At the DFT (PBEsol) level, the band of the Si-N stretch of NH2 bonded to Si (one mode per cell) at the reacting site before the step N-H* + SiMe3(NMe2) → N-SiMe3* + HNMe2 on low-cristobalite SiO2(101) (NH2 coverage: 4.9 nm⁻²) (cell covering 1.6 square nanometres) (remark: one of several forms of this termination) shows a mean length of the stretching bonds of 1.718 Å. According to DFT (PBEsol), the band of the less bonded N-H stretch of hydrogen-bonded NH2 bonded to Hf and Si (one mode per cell) at the reacting site after the step N-H* + HfI4 → N-HfI3* + HI on β-Si3N4(0001) with 6.0 NH2 and 6.0 NH per nm² (1.5 nm² cell) (remark: the product may have lower forms) has a mean length of the stretching bonds of 1.034 Å.